formula, space group, case, functional, Seebeck coefficient at 300 K (doping 1e+18 per cm³) [μV/K], Seebeck coefficient at 300 K (doping 1e+19 per cm³) [μV/K], Seebeck coefficient at 300 K (doping 1e+20 per cm³) [μV/K], Seebeck coefficient at 300 K (doping 1e+21 per cm³) [μV/K]
Ba2Mg(BO3)2, R-3m, electron carriers, HSE06 + SOC, -512, -325, -184, -52